DFT results

With DFT-r2SCAN, we obtain for KTP-type thallium titanyl phosphate an electron effective mass mn* (density of states) of 4.9 m_e, an effective DOS Nc (T = 300 K) of 2.7e+20 per cm³, an energy separation between the two lowest conduction bands of 0.00 eV, a hole eff. mass of 2.4 m_e, a valence band DOS mass of 3.4 m_e and a 300 K effective density of valence-band states NV of 1.6e+20 per cm³.
Calculations on Sr(BF4)2 [C2/m] with DFT-r2SCAN yield an electron effective mass mn* (density of states) of 0.75 m_e, an effective DOS Nc (T = 300 K) of 1.6e+19 per cm³, an energy separation between the two lowest conduction bands of 0.99 eV, a hole eff. mass of 9.8 m_e, a valence band DOS mass of 16 m_e and a 300 K effective density of valence-band states NV of 1.6e+21 per cm³.
With r2SCAN+rVV10, we obtain for monoclinic CeI2Br6 [No. 15] an electron effective mass mn* (density of states) of 32 m_e, an effective DOS Nc (T = 300 K) of 4.5e+21 per cm³, an energy separation between the two lowest conduction bands of 0.00 eV, a hole eff. mass of 5.0 m_e, a valence band DOS mass of 4.5 m_e and a 300 K effective density of valence-band states NV of 2.4e+20 per cm³.
With r2SCAN+rVV10, we obtain for gratonite Pb9As4S15 an electron effective mass mn* (density of states) of 2.6 m_e, an effective DOS Nc (T = 300 K) of 1.1e+20 per cm³, an energy separation between the two lowest conduction bands of 0.00 eV, a hole eff. mass of 1.8 m_e, a valence band DOS mass of 5.4 m_e and a 300 K effective density of valence-band states NV of 3.1e+20 per cm³.
Calculations on monoclinic praseodymium cobalt platinum oxide (Pr2CoPtO6) [No. 14] with r2SCAN+U yield an electron effective mass mn* (density of states) of 3.8 m_e, an effective DOS Nc (T = 300 K) of 1.9e+20 per cm³, a splitting between the lowest CB and the next like-spin CB of 0.00 eV, a hole eff. mass of 2.1 m_e, a valence band DOS mass of 2.2 m_e and a 300 K effective density of valence-band states NV of 8e+19 per cm³.
With DFT-r2SCAN, we obtain for K3SbBr2F6 [C2/m] an electron effective mass mn* (density of states) of 1.1 m_e, an effective DOS Nc (T = 300 K) of 2.8e+19 per cm³, an energy separation between the two lowest conduction bands of 2.26 eV, a hole eff. mass of 4.6 m_e, a valence band DOS mass of 6.1 m_e and a 300 K effective density of valence-band states NV of 3.8e+20 per cm³.
With r2SCAN+rVV10, we obtain for monoclinic rubidium lithium neptunium sulfide (RbLi3Np2S6) [No. 12] an electron effective mass mn* (density of states) of 14 m_e, an effective DOS Nc (T = 300 K) of 1.4e+21 per cm³, a splitting between the lowest CB and the next like-spin CB of 0.00 eV, a hole eff. mass of 2.0 m_e, a valence band DOS mass of 2.6 m_e and a 300 K effective density of valence-band states NV of 1e+20 per cm³.
Calculations on trigonal AlThSbO6 [No. 149] with DFT-r2SCAN yield an electron effective mass mn* (density of states) of 0.65 m_e, an effective DOS Nc (T = 300 K) of 1.3e+19 per cm³, an energy separation between the two lowest conduction bands of 1.23 eV, a hole eff. mass of 2.6 m_e, a valence band DOS mass of 9.1 m_e and a 300 K effective density of valence-band states NV of 6.9e+20 per cm³.
Calculations on orthorhombic rubidium lutetium magnesium sulfide (RbLuMgS3) [No. 63] with r2SCAN+rVV10 yield an electron effective mass mn* (density of states) of 0.78 m_e, an effective DOS Nc (T = 300 K) of 1.7e+19 per cm³, an energy separation between the two lowest conduction bands of 0.39 eV, a hole eff. mass of 2.3 m_e, a valence band DOS mass of 5.6 m_e and a 300 K effective density of valence-band states NV of 3.3e+20 per cm³.
With r2SCAN+rVV10, we obtain for triclinic C10H14Cu2N4O8 [No. 2] an electron effective mass mn* (density of states) of 10 m_e, an effective DOS Nc (T = 300 K) of 8.5e+20 per cm³, a splitting between the lowest CB and the next like-spin CB of 0.05 eV, a separation between the spin-up and spin-down conduction band minima of 0.09 eV, a hole eff. mass of 17 m_e and a valence band DOS mass of 8.5 m_e.
Calculations on tetragonal silver nickel rhodium fluoride (AgNiRhF6) [No. 102] with r2SCAN+U yield an electron effective mass mn* (density of states) of 11 m_e, an effective DOS Nc (T = 300 K) of 9.8e+20 per cm³, a splitting between the lowest CB and the next like-spin CB of 0.00 eV, a hole eff. mass of 31 m_e, a valence band DOS mass of 26 m_e and a 300 K effective density of valence-band states NV of 3.3e+21 per cm³.
Calculations on Na3Y2USe6 [C2/m] with r2SCAN+rVV10 yield an electron effective mass mn* (density of states) of 0.73 m_e, an effective DOS Nc (T = 300 K) of 1.6e+19 per cm³, a splitting between the lowest CB and the next like-spin CB of 0.41 eV, a separation between the spin-up and spin-down conduction band minima of 0.18 eV, a hole eff. mass of 16 m_e and a valence band DOS mass of 9.3 m_e.
With r2SCAN+U, we obtain for monoclinic yttrium chromium oxide (Y2Cr2O7) [No. 12] an electron effective mass mn* (density of states) of 8.6 m_e, an effective DOS Nc (T = 300 K) of 6.4e+20 per cm³, a splitting between the lowest CB and the next like-spin CB of 0.01 eV, a hole eff. mass of 14 m_e, a valence band DOS mass of 12 m_e and a 300 K effective density of valence-band states NV of 1e+21 per cm³.
Calculations on Gd4Al4O11 [P1] with DFT-r2SCAN yield an electron effective mass mn* (density of states) of 28 m_e, an effective DOS Nc (T = 300 K) of 3.7e+21 per cm³, a splitting between the lowest CB and the next like-spin CB of 0.01 eV, a hole eff. mass of 1.0 m_e, a valence band DOS mass of 1.5 m_e and a 300 K effective density of valence-band states NV of 4.5e+19 per cm³.
Calculations on monoclinic CsKSnSeS2 [No. 12] with r2SCAN+rVV10 yield an electron effective mass mn* (density of states) of 0.62 m_e, an effective DOS Nc (T = 300 K) of 1.2e+19 per cm³, an energy separation between the two lowest conduction bands of 0.16 eV, a hole eff. mass of 2.5 m_e, a valence band DOS mass of 4.1 m_e and a 300 K effective density of valence-band states NV of 2.1e+20 per cm³.
With r2SCAN+rVV10, we obtain for trigonal CaCl2·6H2O [No. 150] an electron effective mass mn* (density of states) of 0.46 m_e, an effective DOS Nc (T = 300 K) of 7.9e+18 per cm³, an energy separation between the two lowest conduction bands of 1.97 eV, a hole eff. mass of 2.4 m_e, a valence band DOS mass of 5.2 m_e and a 300 K effective density of valence-band states NV of 2.9e+20 per cm³.
Calculations on rhombohedral potassium sodium ruthenium chloride (KNa2RuCl6) [No. 146] with r2SCAN+rVV10 yield an electron effective mass mn* (density of states) of 15 m_e, an effective DOS Nc (T = 300 K) of 1.5e+21 per cm³, a splitting between the lowest CB and the next like-spin CB of 1.26 eV, a hole eff. mass of 8.7 m_e, a valence band DOS mass of 8.8 m_e and a 300 K effective density of valence-band states NV of 6.6e+20 per cm³.
With DFT-r2SCAN, we obtain for cubic rubidium silver plutonium oxide (Rb4AgPu3O12) [No. 229] an electron effective mass mn* (density of states) of 4.0 m_e, an effective DOS Nc (T = 300 K) of 2e+20 per cm³, a splitting between the lowest CB and the next like-spin CB of 0.06 eV, a hole eff. mass of 8.0 m_e, a valence band DOS mass of 8.0 m_e and a 300 K effective density of valence-band states NV of 5.6e+20 per cm³.
Calculations on Ba3Sn2P4 [P21/c] with r2SCAN+rVV10 yield an electron effective mass mn* (density of states) of 0.64 m_e, an effective DOS Nc (T = 300 K) of 1.3e+19 per cm³, an energy separation between the two lowest conduction bands of 0.07 eV, a hole eff. mass of 2.0 m_e, a valence band DOS mass of 2.5 m_e and a 300 K effective density of valence-band states NV of 9.8e+19 per cm³.
Calculations on monoclinic Na2Bi(AsO4)(CO3) [No. 11] with DFT-r2SCAN yield an electron effective mass mn* (density of states) of 2.3 m_e, an effective DOS Nc (T = 300 K) of 8.7e+19 per cm³, an energy separation between the two lowest conduction bands of 0.00 eV, a hole eff. mass of 1.7 m_e, a valence band DOS mass of 5.8 m_e and a 300 K effective density of valence-band states NV of 3.5e+20 per cm³.
Calculations on trigonal francium sodium manganese hydride (Fr2NaMnH6) [No. 164] with DFT-r2SCAN yield an electron effective mass mn* (density of states) of 3.0 m_e, an effective DOS Nc (T = 300 K) of 1.3e+20 per cm³, a splitting between the lowest CB and the next like-spin CB of 0.18 eV, a valence band DOS mass of 19 m_e, a 300 K effective density of valence-band states NV of 2.1e+21 per cm³ and a splitting between the top valence band and the next same-spin band of 1.36 eV.
Calculations on rhombohedral Na2AmAtO6 [No. 148] with DFT-r2SCAN yield an electron effective mass mn* (density of states) of 3.3 m_e, an effective DOS Nc (T = 300 K) of 1.5e+20 per cm³, a splitting between the lowest CB and the next like-spin CB of 0.13 eV, a hole eff. mass of 7.7 m_e, a valence band DOS mass of 10 m_e and a 300 K effective density of valence-band states NV of 8.1e+20 per cm³.
With DFT-r2SCAN, we obtain for monoclinic plutonium zirconium fluoride (PuZrF7) [No. 4] an electron effective mass mn* (density of states) of 15 m_e, an effective DOS Nc (T = 300 K) of 1.4e+21 per cm³, a splitting between the lowest CB and the next like-spin CB of 0.00 eV, a separation between the spin-up and spin-down conduction band minima of 1.35 eV, a valence band DOS mass of 29 m_e and a 300 K effective density of valence-band states NV of 4e+21 per cm³.
Calculations on Mg6MnVO8 [P4/mmm] with r2SCAN+U yield an electron effective mass mn* (density of states) of 0.37 m_e, an effective DOS Nc (T = 300 K) of 5.5e+18 per cm³, a splitting between the lowest CB and the next like-spin CB of 1.16 eV, a hole eff. mass of 4.7 m_e, a valence band DOS mass of 7.4 m_e and a 300 K effective density of valence-band states NV of 5.1e+20 per cm³.
With r2SCAN+rVV10, we obtain for orthorhombic barium beryllium plutonium sulfide (Ba2BePuS5) [No. 36] an electron effective mass mn* (density of states) of 6.9 m_e, an effective DOS Nc (T = 300 K) of 4.6e+20 per cm³, a splitting between the lowest CB and the next like-spin CB of 0.00 eV, a separation between the spin-up and spin-down conduction band minima of 1.35 eV, a hole eff. mass of 2.5 m_e and a valence band DOS mass of 2.2 m_e.
With r2SCAN+U, we obtain for triclinic manganese tantalum oxide (MnTaO4) [No. 2] an electron effective mass mn* (density of states) of 4.5 m_e, an effective DOS Nc (T = 300 K) of 2.4e+20 per cm³, a splitting between the lowest CB and the next like-spin CB of 0.25 eV, a hole eff. mass of 3.3 m_e, a valence band DOS mass of 6.6 m_e and a 300 K effective density of valence-band states NV of 4.3e+20 per cm³.
Calculations on triclinic CoP4O12 [No. 2] with r2SCAN+U yield an electron effective mass mn* (density of states) of 6.2 m_e, an effective DOS Nc (T = 300 K) of 3.8e+20 per cm³, a splitting between the lowest CB and the next like-spin CB of 0.00 eV, a separation between the spin-up and spin-down conduction band minima of 0.39 eV, a hole eff. mass of 4.1 m_e and a valence band DOS mass of 4.4 m_e.
Calculations on InAsSe3 [C2/m] with r2SCAN+rVV10 yield an electron effective mass mn* (density of states) of 0.64 m_e, an effective DOS Nc (T = 300 K) of 1.3e+19 per cm³, an energy separation between the two lowest conduction bands of 0.46 eV, a hole eff. mass of 0.68 m_e, a valence band DOS mass of 3.6 m_e and a 300 K effective density of valence-band states NV of 1.7e+20 per cm³.
Calculations on tetragonal sodium iridium oxide (Na4IrO5) [No. 79] with DFT-r2SCAN yield an electron effective mass mn* (density of states) of 5.1 m_e, an effective DOS Nc (T = 300 K) of 2.9e+20 per cm³, a splitting between the lowest CB and the next like-spin CB of 0.34 eV, a hole eff. mass of 12 m_e, a valence band DOS mass of 9.0 m_e and a 300 K effective density of valence-band states NV of 6.8e+20 per cm³.
With r2SCAN+rVV10, we obtain for OsClF3 [P-1] an electron effective mass mn* (density of states) of 9.4 m_e, an effective DOS Nc (T = 300 K) of 7.2e+20 per cm³, a splitting between the lowest CB and the next like-spin CB of 0.11 eV, a hole eff. mass of 38 m_e, a valence band DOS mass of 22 m_e and a 300 K effective density of valence-band states NV of 2.6e+21 per cm³.
With r2SCAN+rVV10, we obtain for monoclinic Sn2OF2 [No. 12] an electron effective mass mn* (density of states) of 0.90 m_e, an effective DOS Nc (T = 300 K) of 2.1e+19 per cm³, an energy separation between the two lowest conduction bands of 0.88 eV, a hole eff. mass of 1.1 m_e, a valence band DOS mass of 3.6 m_e and a 300 K effective density of valence-band states NV of 1.7e+20 per cm³.
Calculations on Gd3Ga5O12 [Ia-3d] with DFT-r2SCAN yield an electron effective mass mn* (density of states) of 0.34 m_e, an effective DOS Nc (T = 300 K) of 5e+18 per cm³, a splitting between the lowest CB and the next like-spin CB of 0.86 eV, a hole eff. mass of 13 m_e, a valence band DOS mass of 14 m_e and a 300 K effective density of valence-band states NV of 1.3e+21 per cm³.